Computed values

PBEsol ΔSCF on r2SCAN+rVV10 geometries predicts that a surface Ir atom (bonded to H and 9 Ir; 1.2 Å below the adsorbate-free surface's top heavy atom) beside intact adsorbed AlH3(NMe3) on (2×2) phase of fcc-site O on Ir(111) at 1/4 ML coverage (surface coverage 0.98 nm⁻²) (remark: its lab check passed, but had no case like this; at best metastable, as a reacted form is lower) has a core-level Ir 4f7/2 binding energy (from the Fermi level, calibrated to one measured line) of 60.22 eV and a core-level Ir 4f7/2 binding-energy shift (relative to the substrate's own line) of -0.58 eV.